DFT results

Q: What does the study of adsorption in HSE06+D4 (starting from r²SCAN+rVV10's structures) give for orthorhombic HfPbS₃ (101) (space group #62) (slab: large)?
A: The CO adsorption energy (HSE06+D4) is -0.69 eV.

Task: estimate the r²SCAN+rVV10 result for Cs12HfSiTe2F16 (space group P4/mmm).
Answer: rigidity modulus 13 GPa and E-modulus 34 GPa

Q: What does r²SCANh give for triclinic Sn₇PdSr₁₆O₃₂ (space group #2)?
A: The net magnetization is 0.00 μB/atom.

Q: What does DFT-HSE06 give for monoclinic WYN₃ (space group #15)?
A: The calculated smallest direct band-gap energy Eg,dir is 3.51 eV, the bandgap calculated with spin–orbit coupling (SOC) is 3.33 eV, the calculated density is 6.86 g/cm³ and the E_compound − E_competing phases is 24 meV atom⁻¹.

Q: What does r²SCAN+rVV10 give for orthorhombic SnTe (space group #62)?
A: The E_exf is 28.3 meV/Å^2.

Task: estimate the DFT-r2SCAN result for Rb2Na3Lu5O10 (space group R-3m).
Answer: net magnetization 0.00 μB/atom

Task: estimate the DFT-r2SCAN result for monoclinic YOF (space group #14).
Answer: net magnetization 0.00 μB/atom

Task: estimate the DFT-PBEsol result for eta-Zn₂Mg.
Answer: net magnetization 0.00 μB/atom

Task: estimate the DFT-HSE06 result for monoclinic MoVZn₂RbO₈ (space group #14).
Answer: calculated smallest direct band-gap energy Eg,dir 4.38 eV

Q: What does r²SCAN+rVV10 give for IrTe2 (space group Pa-3)?
A: The rigidity modulus is 63 GPa and the E-modulus is 163 GPa.

Q: What does r²SCAN+U+rVV10 give for Cu4WO5 (space group I4)?
A: The heat of formation is -1.15 eV per atom.

Task: estimate the DD-r²SCANH with spin-orbit coupling result for rhombohedral ScSbS₃ (space group #148).
Answer: DD-r²SCANH direct–fundamental gap difference Eg,dir − Eg 0.35 eV